Calculated properties

| Formula | Space group | Case | Functional | Electronic DOS in a window of about ±0.4 eV centered on the Fermi energy [states/eV per atom] |
|---|---|---|---|---|
| SnSi₆C₂Ge₅ | P1, No. 1 | neutral vacancy on the carbon sublattice (next to 3 Si and 1 Sn), 28-atom cell | MS1 | 0.181 |
| Mo₂W₂PdPt₇ | Pmm2, No. 25 | - | DFT (LDA) | 0.569 |
| titanium trialuminide | I4/mmm, No. 139 | mercury replacing aluminum (site 1 of 5), 4.17% Hg | vdW-DF-cx | 0.420 |
| 1T-titanium diselenide | - | hafnium replacing titanium, 25% Hf | DFT (r2SCAN) | 0.242 |
| Sc₃BiSbTe | C2, No. 5 | - | SOGGA | 0.472 |
| ZrTi₃Pd₁₂ | P4/mmm, No. 123 | - | r2SCAN+SOC | 0.764 |
| Sr₈RhAu₂ | C2/m, No. 12 | copper replacing gold, 1 in 6 | hybrid DFT (HSE06) | 0.579 |
| monoclinic V₆C₅ | C2/m, No. 12 | - | r2SCAN+rVV10 | 0.458 |
| Pd₈AuSn₂ | Immm, No. 71 | neutral palladium on the tin site, 33-atom cell | DFT-PBEsol | 0.669 |
| La₆In₂NF | Fm3̄m, No. 225 | lead replacing indium, 1 in 8 | DFT-PBEsol | 0.742 |
| MgLaZnIn₂ | I4̄m2, No. 119 | silicon replacing indium, 1 in 10 | HSE12s | 0.274 |
| Nb₂Mo₆C₃N₅ | P3m1, No. 156 | tungsten replacing molybdenum (site 2 of 6), 16.7% W | hybrid DFT (HSE06) | 0.240 |